First-principles data

At the r2SCAN meta-GGA level, AlGaBa (space group #5) shows an average atomic basin volume of barium from Bader analysis of 30.7 Å^3, an average atomic basin volume of gallium from Bader analysis of 32.5 Å^3 and an average atomic basin volume of aluminum from Bader analysis of 25.0 Å^3.